{"compound": "OH-terminated amorphous Al₂O₃ (7.2 OH nm⁻²)", "system": "S atom (in F2S; bonded to 2 F, and to O of the surface) of reacted SF4 (split into F2OS (with O from the slab, with no bond to the surface), HF (with H from the slab, with no bond to the surface) and F (on Al)), surface concentration Γ = 0.90 nm⁻²", "method": "r2SCAN ΔSCF on r2SCAN+rVV10 geometries", "remark": "not checked against measurements; one small patch, and a learned potential made the glass; the surface is metastable, as it has a lower form; other products may be lower; less sure, as electrons probably drifted into a level that the hole pulls down", "shift in S 2p3/2 core ionisation energy relative to sulfur attached to 4 F in SF₄ gas [eV]": -3.30, "final-state contribution to the S 2p3/2 core-level shift relative to S bonded to 4 F in gas-phase SF₄ [eV]": -1.22}
{"compound": "cubic ZnSe", "system": "Cr_Zn", "method": "r²SCAN", "shortest Cr–Se bond length, q = +2 [angstrom]": 2.39, "off-centre displacement of the Cr atom at charge +2 [angstrom]": 0.06, "shortest Cr–Se bond length, q = +1 [angstrom]": 2.45, "off-centre displacement of the Cr atom at charge +1 [angstrom]": 0.08, "shortest Cr–Se bond length, q = 0 [angstrom]": 2.49, "off-centre displacement of the Cr atom at charge 0 [angstrom]": 0.02}
{"compound": "a-InGaZnO₄ cooled at a rate of 3 × 10¹² K/s", "system": "10 O atoms (those within 4 Å of the defect) at an O vacancy (charge 0; the missing O was bonded to 1 Ga and 2 Zn; nearest metals Zn at 1.5 Å, Ga at 1.7 Å, Zn at 1.9 Å, Zn at 3.2 Å and Zn at 3.5 Å)", "method": "r²SCAN", "remark": "not checked against measurements; a learned potential made the glass", "mean O 1s binding energy shift in the initial-state approximation, relative to the same atoms without the defect [eV]": 0.01}
{"compound": "Ce-doped tetragonal HfO₂ (P42/nmc) with 6.25% of the cation sites substituted", "system": "coherent with the (111) plane of the polar phase at +1% biaxial strain, in its own most stable orientation, one SQS supercell (Hf₃₀Ce₂O₆₄)", "method": "r²SCAN", "remark": "not checked against measurements; the tetragonal cell is distorted, and is tetragonal only on average", "shortest pseudocubic lattice parameter [angstrom]": 5.105, "second-longest pseudocubic lattice parameter [angstrom]": 5.129, "maximum pseudocubic lattice parameter [angstrom]": 5.254}
{"compound": "free pair of neutral carbon and ruthenium atoms", "system": "best candidate found for the electronic ground state", "method": "scalar-relativistic r2SCAN", "highest occupied molecular orbital energy at a separation of 0.15 Å [eV]": -3.78, "highest occupied molecular orbital energy at a separation of 0.2 Å [eV]": -3.72, "highest occupied molecular orbital energy at a separation of 0.25 Å [eV]": -5.15, "highest occupied molecular orbital energy at a separation of 0.3 Å [eV]": -4.97, "highest occupied molecular orbital energy at a separation of 0.35 Å [eV]": -4.63, "highest occupied molecular orbital energy at a separation of 0.4 Å [eV]": -4.38}
{"compound": "gas-phase reaction BHF2 → BF2 + H", "method": "a collision-limit estimate on PBE0-D3(BJ) with Lindemann falloff", "remark": "not checked against measurements", "upper-limit log10 k (k in s⁻¹) at 300 °C with 100 Pa of N₂ as bath gas": -27.3}
{"compound": "cubic AlAs", "system": "C_Al, q = +1, no scattering by free electrons or holes", "method": "r2SCAN + T-matrix and Boltzmann transport", "remark": "this method missed its lab check on dopants that give free carriers; the defect's scattering is probably a little low", "defect concentration giving ΔκL/κL,0 = −10% at 300 K [per cm³]": 5.6e+18, "defect concentration giving ΔκL/κL,0 = −50% at 300 K [per cm³]": 9.6e+19}
{"compound": "β-Si₃N₄", "system": "Cr_Si, charge -1, spin 3/2, about Cs symmetry, nucleus: Si with 4 N at 1.68 to 1.75 Å, 3.01 Å from the atom with the most spin", "method": "HSE", "remark": "the isotropic part lacks core polarization", "Fermi-contact hyperfine coupling a for silicon-29 [MHz]": -5.42, "²⁹Si anisotropic hyperfine parameter b (with A∥ = a + 2b) [MHz]": -0.70}